Computed values

phosphosilicate glass with one P to eight Si (modelled as Si32P4O74), reaction Si-O + H2O → Si-OH + H-O of one molecule with one Si-O bond, at one 1.6 Å bond picked as typical, with the attacked Si bonded to 4 O, and the leaving O to 2 Si at an angle of 161° to the bond
functional: transition-state theory on r2SCAN+rVV10
remark: not checked against measurements; the glass is a bond-switching model; no tunnelling or back reaction
log10 of the frequency factor in s⁻¹ at 900 °C, zero-point term included: 10.6

Si30C10O55H30 supercell representing OSG (SiCOH) with 1 terminal methyl per 3 Si, reaction Si-CH3 + H2 → Si-H + CH4 of one molecule with one Si-CH3 bond, for one representative 1.84 Å Si–C bond, attacked Si coordinated by 3 O and 1 C, leaving C by 3 H and 1 Si, at 111°, 111° and 111° to the breaking bond
functional: transition-state theory on r2SCAN+rVV10
remark: not checked against measurements; the glass is a bond-switching model; other bonds change too; no tunnelling or back reaction
log10 of the frequency factor in s⁻¹ at 900 °C, zero-point term included: 10.0

amorphous Nb2O5, reaction Nb-O + H2O → Nb-OH + H-O of one molecule with one Nb-O bond, at one 2 Å bond picked as typical, with the attacked Nb bonded to 6 O, and the leaving O to 2 Nb at an angle of 163° to the bond
functional: transition-state theory on r2SCAN+rVV10
remark: not checked against measurements; a learned potential made the glass; other bonds change too; includes the molecule's move from another atom, where it may react more easily; rough, as the saddle's unstable mode wasn't resolved; the attacked bond doesn't fully break; no tunnelling or back reaction
log10 of the frequency factor in s⁻¹ at 25 °C, zero-point term included: 13.2
log10 of the frequency factor in s⁻¹ at 400 °C, zero-point term included: 12.8
log10 of the frequency factor in s⁻¹ at 900 °C, zero-point term included: 12.7

glassy Hf2Si2O5N2, reaction Hf-O + H2O → Hf-OH + H-O of one molecule with one Hf-O bond, single 2.21 Å bond picked for low TS energy, attacked Hf 6-fold coordinated by O, leaving O 3-fold coordinated by Hf with its other bonds at 99° and 137° to this one
functional: transition-state theory on r2SCAN+rVV10
remark: not checked against measurements; a learned potential made the glass; other bonds change too; the attacked bond doesn't fully break; no tunnelling or back reaction
log10 of the frequency factor in s⁻¹ at 25 °C, zero-point term included: 14.6
log10 of the frequency factor in s⁻¹ at 400 °C, zero-point term included: 13.8
log10 of the frequency factor in s⁻¹ at 900 °C, zero-point term included: 13.6

porous methylated silica glass (SiCOH) containing two CH3 groups per three Si (modeled by Si27C18O45H54), reaction Si-CH3 + HF → Si-F + CH4 of one molecule with one Si-CH3 bond, one site picked for a low-lying product, d(Si–C) = 1.84 Å, attacked Si bound to 3 O + 1 C, leaving C to 3 H + 1 Si, ∠Si–C–X = 109°, 111°, 113°
functional: transition-state theory on r2SCAN+rVV10
remark: not checked against measurements; the glass is a bond-switching model; no tunnelling or back reaction
log10 of the frequency factor in s⁻¹ at 900 °C, zero-point term included: 12.5

glassy Si2N2O, reaction Si-N + H2 → Si-H + H-N of one molecule with one Si-N bond, single site chosen for a low-energy TS and product: bond length 1.88 Å, Si under attack bound to 4 N, departing N bound to 3 Si with angles of 89° and 156° to that bond
functional: transition-state theory on r2SCAN+rVV10
remark: not checked against measurements; a learned potential made the glass; no tunnelling or back reaction
log10 of the frequency factor in s⁻¹ at 25 °C, zero-point term included: 12.8
log10(k/s⁻¹) at 400 °C, with the molecule already next to the bond: 8.6
log10(r/s⁻¹) for the per-bond rate r at 400 °C and an equilibrium gas pressure of 1 bar: -2.4
log10 of the frequency factor in s⁻¹ at 400 °C, zero-point term included: 12.8
log10(k/s⁻¹) at 900 °C, with the molecule already next to the bond: 10.3
log10(r/s⁻¹) for the per-bond rate r at 900 °C and an equilibrium gas pressure of 1 bar: 1.4

glassy TiO2, reaction Ti-O + H2 → Ti-H + H-O of one molecule with one Ti-O bond, one scissile bond of 1.83 Å selected for a low-lying transition state, with 6 O around the target Ti and 2 Ti around the leaving O, whose other bond is at 146° to it
functional: transition-state theory on r2SCAN+rVV10
remark: not checked against measurements; a learned potential made the glass; other bonds change too; reducing the cations instead may be far more favourable; the attacked bond doesn't fully break; a higher saddle may lie on the way; no tunnelling or back reaction
log10 of the frequency factor in s⁻¹ at 25 °C, zero-point term included: 13.1
log10 of the frequency factor in s⁻¹ at 400 °C, zero-point term included: 12.6
log10 of the frequency factor in s⁻¹ at 900 °C, zero-point term included: 12.3

amorphous SiO2 containing one OH for every six silicon atoms (simulated as Si36O75H6), reaction Si-OH + H2 → Si-H + H2O of one molecule with one Si-OH bond, one typical bond, r(Si–O) = 1.62 Å, CN(attacked Si) = 4 O, CN(leaving O) = 1 H + 1 Si, θ at O = 116° relative to the bond
functional: transition-state theory on r2SCAN+rVV10
remark: not checked against measurements; the glass is a bond-switching model; no tunnelling or back reaction
log10 of the frequency factor in s⁻¹ at 25 °C, zero-point term included: 11.7
log10(k/s⁻¹) at 400 °C, with the molecule already next to the bond: -4.5
log10(r/s⁻¹) for the per-bond rate r at 400 °C and an equilibrium gas pressure of 1 bar: -11.1
log10 of the frequency factor in s⁻¹ at 400 °C, zero-point term included: 11.5
log10(k/s⁻¹) at 900 °C, with the molecule already next to the bond: 2.2
log10(r/s⁻¹) for the per-bond rate r at 900 °C and an equilibrium gas pressure of 1 bar: -3.7

hydrogenated amorphous silicon nitride (SiN:H) with 20% H (modelled as Si44N62H26), reaction Si-H + H2O → Si-OH + H2 of one molecule with one Si-H bond, at one 1.48 Å bond picked for a low transition state, with the attacked Si bonded to 1 H and 3 N, and the leaving H to 1 Si
functional: transition-state theory on r2SCAN+rVV10
remark: not checked against measurements; the glass is a bond-switching model; other bonds change too; no tunnelling or back reaction
log10 of the frequency factor in s⁻¹ at 900 °C, zero-point term included: 11.5

fluorinated silicate glass (SiOF) containing 7 at.% F (Si36F8O68 cell), reaction Si-F + H2O → Si-OH + HF of one molecule with one Si-F bond, cleavage of one 1.58 Å bond chosen for a low-lying product, between an attacked Si bonded to 1 F and 3 O and a leaving F bonded to 1 Si
functional: transition-state theory on r2SCAN+rVV10
remark: not checked against measurements; the glass is a bond-switching model; no tunnelling or back reaction
log10 of the frequency factor in s⁻¹ at 25 °C, zero-point term included: 11.6
log10(k/s⁻¹) at 400 °C, with the molecule already next to the bond: -0.6
log10(r/s⁻¹) for the per-bond rate r at 400 °C and an equilibrium gas pressure of 1 bar: -2.4
log10 of the frequency factor in s⁻¹ at 400 °C, zero-point term included: 10.7
log10(k/s⁻¹) at 900 °C, with the molecule already next to the bond: 3.9
log10(r/s⁻¹) for the per-bond rate r at 900 °C and an equilibrium gas pressure of 1 bar: 0.7

carbon-doped oxide (SiCOH) with one CH3 per Si (amorphous Si22C22O33H66 model), reaction Si-CH3 + H2O → Si-OH + CH4 of one molecule with one Si-CH3 bond, at one 1.85 Å Si–C linkage selected for a low-energy saddle point, target Si bonded to 2 O and 2 C, leaving C to 3 H and 1 Si, with Si–C–X angles of 111°, 111° and 113°
functional: transition-state theory on r2SCAN+rVV10
remark: not checked against measurements; the glass is a bond-switching model; no tunnelling or back reaction
log10 of the frequency factor in s⁻¹ at 900 °C, zero-point term included: 11.8

glassy Ta2O5, reaction Ta-O + H2 → Ta-H + H-O of one molecule with one Ta-O bond, attack at Ta 5-fold coordinated by O, leaving O 2-fold coordinated by Ta with a 105° bond angle, one 1.98 Å bond chosen for low TS and product energies
functional: transition-state theory on r2SCAN+rVV10
remark: not checked against measurements; a learned potential made the glass; other bonds change too; reducing the cations instead may be far more favourable; the attacked bond doesn't fully break; no tunnelling or back reaction
log10 of the frequency factor in s⁻¹ at 25 °C, zero-point term included: 13.4
log10 of the frequency factor in s⁻¹ at 400 °C, zero-point term included: 12.7
log10 of the frequency factor in s⁻¹ at 900 °C, zero-point term included: 12.4